Lu2Cu(SO4)2(TeO3)2 [P-1] / r2SCAN+U / net magnetic moment μ: 0.00 μB/atom
Rb3TlMn2Br8 [P-3m1] / r2SCAN+U+rVV10 / net magnetic moment μ: 0.00 μB/atom
NaAg(CO3)2 [R-3] / r²SCAN / net magnetic moment μ: 0.20 μB/atom
Ti3CoIr2 [P4/mmm] / r²SCAN / net magnetic moment μ: 0.13 μB/atom
Zr2Cu3Zn [P6_3/mmc] / r²SCAN / net magnetic moment μ: 0.34 μB/atom
Mn6FePt [P4/mmm] / r²SCAN / net magnetic moment μ: 1.22 μB/atom
Rb2NpI2Cl4 [I4/mmm] / r2SCAN+U / net magnetic moment μ: 0.00 μB/atom
Ce2NiGa12 [P4/nbm] / r²SCAN / net magnetic moment μ: 0.00 μB/atom
GdCo5P3 [Pnma] / r²SCAN / net magnetic moment μ: 0.00 μB/atom
Cs2Ac2PaSe6 [C2/m] / r2SCAN+rVV10 / net magnetic moment μ: 0.09 μB/atom
Ca8CdTl2 [C2/m] / r²SCAN / net magnetic moment μ: 0.02 μB/atom
MgHf2MnIr2Al2 [P-4m2] / r²SCAN / net magnetic moment μ: 0.00 μB/atom
CePdHg [P-62m] / r²SCAN / net magnetic moment μ: 0.00 μB/atom
Y2MgC [P63/mmc] / r²SCAN / net magnetic moment μ: 0.00 μB/atom
Cs2NaZrI6 [C2/m] / r2SCAN+rVV10 / net magnetic moment μ: 0.00 μB/atom
Fe13Ir3 [Amm2] / r²SCAN / net magnetic moment μ: 2.39 μB/atom
ZrFe2Al5 [Cmme] / r²SCAN / net magnetic moment μ: 0.00 μB/atom
Sc3Mn2RhGe3 [Amm2] / r²SCAN / net magnetic moment μ: 0.00 μB/atom
MnP-type FeAs [Pnma] / r²SCAN / net magnetic moment μ: 0.00 μB/atom
Co3Ni [Imm2] / r²SCAN / net magnetic moment μ: 1.54 μB/atom
ScFe2BP [I4mm] / r²SCAN / net magnetic moment μ: 0.95 μB/atom
LiGdPo2 [R-3m] / r2SCAN+rVV10 / net magnetic moment μ: 0.00 μB/atom
KFeIrP2 [I-4m2] / r²SCAN / net magnetic moment μ: 0.00 μB/atom
BaCaZn2 [Amm2] / r²SCAN / net magnetic moment μ: 0.10 μB/atom
Rb3CePu3S8 [R-3m] / r2SCAN+rVV10 / net magnetic moment μ: 1.00 μB/atom
Ra2NpAmO6 [P-1] / r2SCAN+U / net magnetic moment μ: 0.00 μB/atom
CaV4O8 [Cm] / r2SCAN+U / net magnetic moment μ: 0.00 μB/atom
Li3Ni4O8 [C2/m] / r2SCAN+U / net magnetic moment μ: 0.07 μB/atom
Gd4Ru6O19 [I23] / r²SCAN / net magnetic moment μ: 1.24 μB/atom
NbP2Se6 [P1] / r2SCAN+rVV10 / net magnetic moment μ: 0.11 μB/atom
BiNiV2O8 [P-3m1] / r2SCAN+U / net magnetic moment μ: 0.25 μB/atom
CrMn2GeN [I4/mcm] / r²SCAN / net magnetic moment μ: 0.00 μB/atom